{"formula": "bare rutile TiO2(110)", "case": "ligand transfer O* + SiF4 → O-SiF3* + F*, which hands F to a top Ti atom (originally bonded to 5 O), 1.15 nm² cell", "xc": "r2SCAN+rVV10", "remark": "sensitive to the slab's thickness", "length of the new F-Ti bond in the product [Å]": 1.76, "length of the new Si-O bond in the product [Å]": 1.60}